First-principles data

## indium(II) selenide, freestanding sheet
DFT-PBEsol results
ionization potential (IP): 6.02 eV

## PdRuSi [P-62m], +1% biaxial strain in the (0001) plane
MACE-MPA-0 (machine-learned potential) results
volume: 14.0 Å³/atom

## alpha-cuprous tetrachloroaluminate, +1% strain along [001], no Poisson relaxation
DFT-PBEsol results
remark: without LO-TO splitting
top zone-centre optical mode: 501 1/cm

## delta-TaN [Fm-3m]
AM05 results
density of states N(E) averaged over approximately EF ± 0.2 eV: 0.405 states/eV per atom
Hill shear modulus: 132.6 GPa
Young's modulus (Voigt–Reuss–Hill average): 354.3 GPa
C11: 793.2 GPa
C12: 144.4 GPa
C44: 65.45 GPa
measured: TaN (hcp): Young's modulus = 575.6 GPa

## PbSb₂Si [R3m]
DFT (LDA) results
lowest zone-center optical phonon frequency (negative if imaginary): 29.52 1/cm

## NbSe₅Ta [Cm], -3% strain applied along the [001] axis
MACE-MPA-0 (machine-learned potential) results
strain energy per atom: 1.191 meV atom⁻¹
uniaxial normal stress (compression negative): -0.303 GPa

## TiInO3 [R3c]
DFT-PBEsol results
density of states N(E) averaged over approximately EF ± 0.2 eV: 0.551 states/eV per atom

## Mo₂SSe₂Te [P3m1], biaxially strained by -0.75% in the (0001) plane
PBE+D3(BJ) results
volume: 19.8 Å³/atom

## antifluorite sodium monoxide, (110)-plane biaxial strain: +2.4%, cell clamped out of plane
HSE06@PBE results
theoretical minimum direct band gap: 3.282 eV

## diantimony tritelluride, freestanding sheet
DFT-PBE results
average in-plane Young's modulus Y2D: 55.66 N/m

## AlBi₂Ga [P3m1]
WC results
B0: 43 GPa

## BaO₆SrZr₂ [Amm2], relaxed from orthorhombic Amm2
revPBE results
theoretical VBM–CBM gap: 3.27 eV